DFT results

Formula  Case  Functional  Remark  Result
gaseous ZrF2(NMe2)2  name: bis(dimethylamido)difluorozirconium  ωB97M-V without VV10//ωB97X-D3(BJ)  -  μ 2.97 D
gaseous W(NHSi(OSiH3)3)F5  -  ωB97X-D3(BJ)  -  dipole moment μ 3.18 D
gaseous Zn(CH2tBu)Cl  -  PBE0-D3(BJ)  -  electric dipole moment 3.01 D; ε_HOMO -7.96 eV; calculated E_LUMO − E_HOMO 7.32 eV; zero-point correction 394.1 kJ mol⁻¹; standard molar entropy S°_m(298 K) 406 J/(mol K); harmonic frequency of the mode with the highest IR intensity 3025 cm^-1
single gas-phase pair of neutral H and He atoms  lowest electronic state found, positive if the He end is positive  scalar-relativistic r2SCAN  -  permanent dipole moment (PDM) at R = 2 Å 0.13 D; permanent dipole moment (PDM) at R = 2.2 Å 0.08 D
gaseous IrH(acac)(NH2)(cod)  acac: acetylacetonate, cod: 1,5-cyclooctadiene  ωB97X-D3(BJ)  a species has a lower, rearranged form  dipole moment μ 1.96 D
gaseous Se(iPr)Cl  -  PBE0-D3(BJ)  -  electric dipole moment 2.50 D; ε_HOMO -6.44 eV; calculated E_LUMO − E_HOMO 4.58 eV; zero-point correction 250.0 kJ mol⁻¹; standard molar entropy S°_m(298 K) 355 J/(mol K); harmonic frequency of the mode with the highest IR intensity 3047 cm^-1
an isolated pair of neutral Ne and Sr atoms  lowest electronic state found, positive if the Sr end is positive  scalar-relativistic r2SCAN  -  permanent dipole moment (PDM) at R = 0.2 Å -0.20 D; permanent dipole moment (PDM) at R = 0.25 Å 0.11 D; permanent dipole moment (PDM) at R = 0.3 Å 2.37 D; permanent dipole moment (PDM) at R = 0.35 Å 2.83 D; permanent dipole moment (PDM) at R = 0.4 Å 3.20 D; permanent dipole moment (PDM) at R = 0.45 Å 3.40 D
an isolated pair of neutral Ga and Hg atoms  lowest electronic state found, positive if the Hg end is positive  scalar-relativistic r2SCAN  -  permanent dipole moment (PDM) at R = 1.4 Å 0.08 D; permanent dipole moment (PDM) at R = 1.5 Å 0.23 D; permanent dipole moment (PDM) at R = 1.6 Å 0.33 D; permanent dipole moment (PDM) at R = 1.8 Å 0.43 D; permanent dipole moment (PDM) at R = 2 Å 0.46 D; permanent dipole moment (PDM) at R = 2.2 Å 0.45 D
gaseous MoCl2I  name: dichloroiodomolybdenum  ωB97M-V without VV10//ωB97X-D3(BJ)  -  μ 0.35 D
single gas-phase pair of neutral S and Os atoms  lowest electronic state found, positive if the Os end is positive  scalar-relativistic r2SCAN  -  permanent dipole moment (PDM) at R = 0.3 Å -3.61 D; permanent dipole moment (PDM) at R = 0.35 Å -3.03 D; permanent dipole moment (PDM) at R = 0.4 Å -3.30 D; permanent dipole moment (PDM) at R = 0.45 Å -2.82 D; permanent dipole moment (PDM) at R = 0.5 Å -2.47 D; permanent dipole moment (PDM) at R = 0.6 Å -1.63 D
gaseous TaF5(AsH3)  name: (arsine)pentafluorotantalum  ωB97M-V without VV10//ωB97X-D3(BJ)  -  μ 4.19 D
gaseous [BMe2(NEt2)]2  -  PBE0-D3(BJ)  -  electric dipole moment 0.83 D; ε_HOMO -7.10 eV; calculated E_LUMO − E_HOMO 6.86 eV; zero-point correction 1168.4 kJ mol⁻¹; standard molar entropy S°_m(298 K) 566 J/(mol K); harmonic frequency of the mode with the highest IR intensity 1028 cm^-1